{"compound": "hydroxylated monoclinic ZrO2(-111), with 4.5 bridging OH per nm²", "system": "bis(2,4-dimethylpentadienyl)ruthenium adsorbed, 1.33 nm² cell", "method": "rev-vdW-DF2//r2SCAN+rVV10", "remark": "not checked against measurements", "molecular adsorption energy (negative if bound) [eV]": -0.87}
{"compound": "TiN(100) (clean surface)", "system": "MoO2Cl2 adsorbed on a full inhibitor layer of butylphosphonic acid (bound by BuPO3H2 → PC4H10O3* + ½ H2; 5.6 per nm²), less one molecule per cell,, A = 1.78 nm² per cell", "method": "rev-vdW-DF2//r2SCAN+rVV10", "remark": "not checked against measurements; the adsorbed precursor is ionized, so this holds only at about one per cell", "molecular adsorption energy (negative if bound) [eV]": -0.58}
{"compound": "W (110), bare", "system": "H2 adsorbed on a full inhibitor layer of methanesulfonic acid (bound by MeSO3H → CH3SO3* + ½ H2; 6.1 per nm²), A = 1.48 nm² per cell", "method": "optB88-vdW//r2SCAN+rVV10", "remark": "r2SCAN+rVV10 missed its lab check on layers' densities and losses", "molecular adsorption energy (negative if bound) [eV]": -0.10}
{"compound": "F-terminated amorphous HfO2 (6.7 F nm⁻²)", "system": "MoF6 adsorbed, A = 1.19 nm² per cell", "method": "rev-vdW-DF2//r2SCAN+rVV10", "remark": "not checked against measurements; includes a rearrangement of the surface; one patch of a glass that a learned potential made; the slab has a lower form", "molecular adsorption energy (negative if bound) [eV]": -1.06}